Computed values

ωB97M-V//ωB97X-D3(BJ) gives the gas-phase dissociation of the loosely bound TiF$_{4}$(CO)⁻ complex into TiF$_{4}$⁻ and CO (remark: not checked against measurements) a 0 K dissociation energy of 0.12 eV. optB88-vdW//rev-vdW-DF2 gives the reaction Ir(cod)(Cp)* → Ir(cod)* + (Cp)* on Ir(211) precovered with 7.7 NH per nm² (1.82 nm² cell, cod: 1,5-cyclooctadiene) (remark: the same calculation in rev-vdW-DF2 missed its lab check on clean surfaces' barriers; an adsorbate's ring lies on the surface, and has nearly left its metal; a lower path may have been missed; DFT didn't follow the whole path) an E$_{a}$ from the adsorbed reactant of 1.68 eV. r2SCAN+rVV10 predicts that a perovskite (BaTiO$_{3}$)_8 cell with Bi occupying 1 and Li occupying 1 of the Ba positions (most stable configuration found, cell and ions fully relaxed, P4mm symmetry) (remark: not checked against measurements) has an effective coordination number (ECN) of lithium of 4, a maximum atomic displacement of Li relative to its ideal position of 1.43 angstrom, an average Bi bond length of 2.314 angstrom, a shortest Bi–ligand distance of 2.275 angstrom, an effective coordination number (ECN) of bismuth of 4.7 and a maximum atomic displacement of Bi relative to its ideal position of 0.75 angstrom. r2SCAN on PBEsol geometries predicts that random substitution of hafnium by copper in cubic hafnium nitride (HfN) (space group Fm-3m) (c = 2.9/100 per lattice site, or 6% relative to Hf sites only) has a density of states at the Fermi level of 0.27 states/(eV atom). ωB97X-D3(BJ) gives the gas-phase proton-transfer reaction SiH$_{2}$IN(CH$_{3}$)$_{2}$ + HI → SiHI$_{2}$N(CH$_{3}$)$_{2}$ + H$_{2}$ a length of the reacting Si–H bond in the first reactant of 1.48 angstrom, a MBO(Si–H) for the reacting bond in the first reactant of 0.95, a Hirshfeld partial charge on the Si atom of the first reactant of 0.32 e, a d(H–I) of the reacting bond in the second reactant of 1.61 angstrom and a H–I Mayer bond order in the second reactant (reacting bond) of 0.99. rev-vdW-DF2//r2SCAN+rVV10 gives the reaction N(surface) + 2 H2O(g) → 2 O(surface) + NH3(g) + 1/2 H2(g) on initially bare ZrN(100), after replacing 1.2 N per nm² by 2 O each (0.84 nm² slab cell) (remark: not checked against measurements) a mean reaction energy between zero coverage and this coverage of -1.64 eV. HSE06 predicts that Ga on Sn's site next to a vacancy of O in rutile SnO2 (space group P42/mnm) (charge +2, spin 1/2, about Cs symmetry, nucleus: Sn with 6 O at 2.02 to 2.21 Å, 2.21 Å from the atom with the most spin) (remark: the isotropic part lacks core polarization) has a ¹¹⁹Sn isotropic hyperfine parameter of 98.7 MHz and a ¹¹⁹Sn dipolar hyperfine coupling T (A∥ = a$_{iso}$ + 2T) of 4.71 MHz. HSE06 predicts that wurtzite-type GaN with calcium substituted on 4.17% and tin on 4.17% of the cation sites (fully relaxed, single Ga$_{44}$Ca$_{2}$Sn$_{2}$N$_{48}$ SQS) (remark: not checked against measurements) has a k$_{t}$^2 of 2.1 %. r²SCAN predicts that Ge$_{\mathrm{Zr}}$–Ge$_{\mathrm{Zr}}$ in monoclinic zirconia (defect charge of 0) (remark: such values missed their lab check) has an O 1s XPS binding energy shift from the pristine host (initial-state approximation, one atom 4.5 Å away from the defect center) of -0.55 eV. G0W0@ωB97X-D3(BJ)//ωB97X-D3(BJ) gives gaseous VCl3(NHtBu) (name: (tert-butylamido)trichlorovanadium) (remark: not checked against measurements) an electron binding energy of occupied level 13, numbered downward from the highest with degenerate levels taken together of 13.2 eV, an electron binding energy of occupied level 14, numbered downward from the highest with degenerate levels taken together of 13.2 eV, an electron binding energy of occupied level 15, numbered downward from the highest with degenerate levels taken together of 13.5 eV, an electron binding energy of occupied level 16, numbered downward from the highest with degenerate levels taken together of 13.5 eV, an electron binding energy of occupied level 17, numbered downward from the highest with degenerate levels taken together of 13.6 eV and an electron binding energy of occupied level 18, numbered downward from the highest with degenerate levels taken together of 14.0 eV. optB88-vdW//rev-vdW-DF2 gives CHC(C)NH on the Co/Si-terminated (110) surface of CoSi$_{2}$ (remark: the same calculation in rev-vdW-DF2 missed its lab check) an E$_{form}$ (ref. CH$_{4}$(g), NH$_{3}$(g), H$_{2}$(g)) of 3.60 eV. r²SCAN gives an O atom (bonded to 2 In, 1 Ga and 1 Zn; 2.35 Å from the defect) at interstitial H (charge -1; as a hydroxyl; nearest metals In at 2.5 Å, In at 2.5 Å, Zn at 2.9 Å, In at 2.9 Å and Zn at 3.0 Å) in amorphous multicomponent oxide with In, Ga and Zn cations in a mole ratio of 2:1:3 (remark: not checked against measurements; a learned potential made the glass; metals trap two of the electrons, and in HSE06 such forms are almost never as stable as charge +1; includes a lasting rearrangement of the glass; without the cell's charged background, about 0.2 eV higher per unit of positive charge; with the core hole its sign may differ) an initial-state O 1s core-level binding energy shift relative to the O average in the defect-free film of 0.32 eV and an initial-state O 1s core-level binding energy shift relative to the same atom in the defect-free structure of 0.08 eV. r2SCAN+rVV10//rev-vdW-DF2 gives SiH$_{2}$Cl$_{2}$* → SiH$_{2}$Cl* + Cl* on Si-terminated NiSi$_{2}$(111) with 15.6 Si/nm² preadsorbed (slab cell with a surface area of 1.15 nm²) (remark: the same calculation in rev-vdW-DF2 missed its lab check on clean surfaces' barriers) an E$_{a}$ from the adsorbed reactant of 0.64 eV, an E$_{TS}$ − E(gas-phase reactant) of 0.32 eV and a TS energy shift, covered minus clean surface, gas-referenced of 0.01 eV. PBEsol ΔSCF on r2SCAN+rVV10 geometries gives a Cl atom (in Cl3Si; bonded to Si; one of 3 alike) of reacted SiHCl3 (split into Cl3HOSi (with OH from the slab, with no bond to the surface) and H (on Si)) on Si0.5Ge0.5(100), with OH on each dimer's Si and H on its Ge, on alternate sides of the row (coverage 0.82 per nm²) (remark: its lab check passed, but had no case like this; one random arrangement of the alloy; other products may be lower) a Cl 2p3/2 core-level binding energy (CLBE, from the surface's pre-adsorption vacuum level, aligned to one measured peak) of 204.87 eV. HSE06 on r2SCAN geometries predicts that an O atom (bonded to 1 In and 3 Zn; 3.90 Å from the defect) at an O vacancy with one H 3.6 Å away (charge -1; as H on metal; the missing O was bonded to 2 In and 2 Zn; the metals nearest to the vacant site are In at 1.8 Å, In at 2.1 Å, Zn at 2.3 Å, Zn at 2.4 Å and In at 3.5 Å) in amorphous multicomponent oxide with In, Ga and Zn cations in a mole ratio of 1:1:4 (remark: such values missed their lab check; a learned potential made the glass; it may ionize in a larger cell; metals trap two of the electrons, and in HSE06 such forms are almost never as stable as charge +1) has a nuclear quadrupole coupling constant C_Q of ¹⁷O of 2.25 MHz. r²SCAN gives the 12 O atoms (those within 4 Å of the defect) at an O vacancy holding one H (charge +1; as H on metal; the missing O was bonded to 1 In and 3 Ga; nearest metals Ga at 1.9 Å, Ga at 1.9 Å, Ga at 2.4 Å, In at 2.7 Å and Ga at 3.2 Å) in a-InGaO (In:Ga = 1:2) (remark: not checked against measurements; a learned potential made the glass; without the cell's charged background, about 0.2 eV higher per unit of positive charge) an average initial-state O 1s core-level binding energy shift relative to the same atoms in the defect-free structure of 0.17 eV. ωB97M-V/SMD//B3LYP-D4 predicts that the attack of acetic acid on the Si-N bond of the silicon nitride model cluster SiF$_{3}$-N(SiH$_{3}$)$_{2}$ in aqueous solution, cleaving that bond (3 additional explicit H₂O, etchant at 1 mol L⁻¹, associative reaction path) (remark: this method missed its lab check) has a ΔG for forming the fourth intermediate, an adduct, from the isolated reactants at 25 °C of 1.7 kJ/mol, a relative free energy of transition state 5 from the separated reactants, Si–N dissociation and H transfer, 25 °C of 19.3 kJ/mol and a relative Gibbs energy of the post-reaction complex (25 °C, separated reactants as zero) of -2.3 kJ/mol. rev-vdW-DF2 gives crystalline Cr(C$_{4}$H$_{6}$)(CO)$_{4}$, with C$_{4}$H$_{6}$ given by the SMILES C=CC=C (molecular solid, P-1, 2 f.u. per primitive cell) (remark: this method missed its lab check on differences between like compounds) a ZPE(gas) − ZPE(crystal) of -3.7 kJ/mol. r2SCAN+rVV10 gives a surface Pt atom (bonded to 9 Pt, and to C of the adsorbate; 0.1 Å above the adsorbate-free surface's top heavy atom; one of 3 alike) beside the adsorbed product of the step Pt(MeCp)Me3 → C9H15Pt* + H* (Pt(MeCp)Me3 dissociates at a C-H bond of the ring's methyl) on bare Pt(111) (coverage 0.94 per nm²) (remark: the program warned about the relaxation's electronic state; the product may have lower forms) a shortest Pt–Pt bond of 2.74 angstrom, a longest Pt–Pt bond of 2.90 angstrom and a Pt(surface)-C(adsorbate) bond distance of 2.30 angstrom. r2SCAN+rVV10 gives a shorted capacitor of wurtzite Al0.67Sc0.33N (0001) on Ti-ended TiN(111) and under W(110) (8 cation planes thick, ordered alloy with zigzag chains of the rarer cation, rock-salt TiN and bcc W strained to fit the film, abrupt single-domain model, at the bottom electrode) (remark: this method missed its lab check; the bottom electrode is strained by up to 5.6%; includes any change in the interface's bonding) a change in electron Schottky barrier height on polarization reversal (P away from minus toward the electrode) of -1.13 eV and an effective screening length of -0.044 angstrom. rev-vdW-DF2//r2SCAN+rVV10 gives the etch step *NiBr + *Br → NiBr2(g) (the Ni is an adatom, and takes Br from the terrace) on Ni(111) with 4.8 Br per nm² on its terrace (0.83 nm² cell) (remark: not checked against measurements; another form of the site takes a further ligand with no barrier) an energy change of the surface reaction up to the adsorbed products, without desorption of -0.55 eV. RPBE//r2SCAN+rVV10 gives the etch step *OH + *OH → *O + H2O(g) (H2O forming from OH and a neighbouring OH; once the site has reacted with 2 HCl) on bare (001) face of tetragonal-phase SrTiO$_{3}$, terminated by a TiO$_{2}$ plane (1.21 nm² slab cell) (remark: not checked against measurements; other bonds change too; the initial surface may have a lower form) an E$_{rxn}$ to the separated products, best site found of 0.75 eV. r²SCAN gives Cd migration by the vacancy mechanism in AuAl2 (space group Fm-3m) (on Al's site, paired with a vacancy of Al) (remark: this method missed its lab check) an activation energy of diffusion at a fixed vacancy concentration of 0.99 eV. r²SCAN predicts that an O atom (bonded to 1 In and 3 Zn at 1.96 to 2.23 Å) (the lower in coupling of 2 such) in a-InZnO (In:Zn = 1:2) (undefected host, quenched structure no. 4) (remark: such values missed their lab check; a learned potential made the glass; the sign means little, as η is near 1) has a nuclear quadrupole coupling constant C_Q of ¹⁷O of 2.25 MHz and a η$_{Q}$ of 0.90. HSE06 predicts that H$_{\mathrm{i}}$–Mg$_{\mathrm{Ti}}$ in anatase titanium dioxide (space group I4$_{1}$/amd) (charge 0, spin 1/2, about Cs symmetry, nucleus: O with 3 Ti at 1.91 to 2.00 Å, 2.7 Å from the atom with the most spin, mean of 2 alike) (remark: this charge is never the stable one) has a ¹⁷O principal hyperfine coupling constant (smallest in magnitude) of -2.91 MHz, a ¹⁷O principal hyperfine coupling constant (middle by magnitude) of -3.07 MHz, a ¹⁷O principal hyperfine coupling constant (largest in magnitude) of -22.0 MHz and a core-polarisation term of the isotropic ¹⁷O HFCC of 5.23 MHz. r2SCAN+rVV10 predicts that the band of the scissor of CH2 bonded to C and two Ru (2 modes per cell) at the reacting site after the step Et* → CH2=CH2* + H* (earlier: Et is adsorbed alone) on adsorbate-free Ru(0001) (1.0 nm² per periodic cell) (remark: such values missed their lab check in r2SCAN+rVV10; the product may have lower forms) has an intensity-weighted centroid of the harmonic frequencies of 1432 cm^-1 and a harmonic band position after H → D exchange of 1175 cm^-1. rev-vdW-DF2 on r2SCAN+rVV10 geometries predicts that the reaction Si-C + H2S → Si-SH + H-C of one molecule with one Si-C bond in amorphous silicon oxycarbide with 9% C and no H (modelled as Si42C10O64) (mean over 3 typical bonds) (remark: the same calculation in r2SCAN+rVV10 missed its lab check on reaction energies; the glass is a bond-switching model; many such bonds gave no path) has an energy of the product minus that of the free molecule plus the empty glass of 1.14 eV. r2SCAN+rVV10//rev-vdW-DF2 gives the reaction SiH4* → SiH3* + H* on Co/Si-terminated CoSi(100) precovered with 2.6 acac per nm² (1.56 nm² cell, acac: acetylacetonate) (remark: the same calculation in rev-vdW-DF2 missed its lab check on clean surfaces' barriers; the barrier may be too high, as the path starts above the reactants' lowest state; any barrier to entering the layer is left out; the slab's lower magnetic state isn't used) an E$_{TS}$ − E(gas-phase reactant) of -0.46 eV. LAK on r2SCAN geometries gives GaN (P63mc) with P on 2.78% of the N sites (1.2×10²¹ cm⁻³) (periodic array of neutral dopants, at the undoped r2SCAN lattice, no spin-orbit coupling) (remark: not checked against measurements) an energy shift of the top of the valence band on doping, with the cores of the host atoms lined up of 0.299 eV, a VBM spectral weight of 55 %, a P contribution to the valence band maximum of 18 %, a conduction-band shift ΔE$_{c}$ relative to the undoped crystal, aligned at the host cores of 0.080 eV, an unfolded spectral weight of the conduction band minimum of 96 % and a projection of the CBM state onto P of 0.9 %. RPBE//r2SCAN+rVV10 predicts that a neutral Al atom on Si's site in 2×1-reconstructed clean Si(001) surface at +1.5% biaxial in-plane strain (in-plane supercell area 2.44 nm²) (remark: r2SCAN+rVV10 missed its lab check; a bare dimer is flat rather than buckled in some state; includes a rearrangement of the surface; may include the trapping of the dopant's carrier; on this stretched face a flat dimer may be lower) has an E$_{seg}$, 9th → 4th layer, under a dimer row (negative if favorable) of -0.10 eV. r²SCAN gives an H-decorated O vacancy near the Al$_{2}$O$_{3}$ interface on the Ga-terminated GaAs(001) surface (0.1 Å into the amorphous Al2O3 from interface 1, the upper cation-terminated (001) face of GaAs against Al2O3) (remark: one site in one model; a metastable level in HSE06; the same calculation in HSE06 missed its lab check) a (0/-1) charge transition level above the VBM of GaAs of 0.54 eV. r2SCAN+rVV10 gives lithium and phosphorus co-doped zinc blende AlN, 12.5 at.% Li and 12.5 at.% P on the cation sublattice (fully relaxed, single Al$_{36}$Li$_{6}$P$_{6}$N$_{48}$ SQS) an effective CN of N of 3.5 and an average bond length of N of 1.833 angstrom.